Calculated properties

crystal	symmetry	case	experimental value	functional	remark	result
anatase HfO2	I41/amd	(110) surface, 5.6 Å film	HfO2 (phase not stated): electron affinity 2.7 eV	PBEsol	-	conduction band minimum below the vacuum level 2.85 eV
HfZr2Cu	P4/mmm, #123	Zr_i^× defect, 32 atoms per supercell	-	SG4	-	average DOS within approximately ±0.4 eV of the Fermi level 1.012 states/eV per atom
Sb3Se4	C2/m	sheet, 1 layer	-	BEEF-vdW	-	ΔEf -0.16 eV/atom
KNa2CrO4	I-42m, #121	-	-	r2SCAN+rVV10	-	net magnetic moment μ 0.12 μ_B/atom
VRh2Ga	I4/mmm	(100) surface, 7.8 Å film	-	PBEsol	-	surface energy γ 2.49 J/m²
Sc4GeS3	-	(100) film, about 8 Å thick	-	HSE06	doubtful	average DOS within approximately ±0.2 eV of the Fermi level 0.262 states/eV per atom
SnGe2SSe2	P3m1, #156	-	-	r2SCAN	-	unit-cell edge length a 3.951 Å; c lattice constant 21.56 Å
CaBi(10-10) surface	P6_3/mmc, #194	slab thickness = 16.8 Å	-	HSE06	doubtful	average DOS within approximately ±0.2 eV of the Fermi level 0.170 states/eV per atom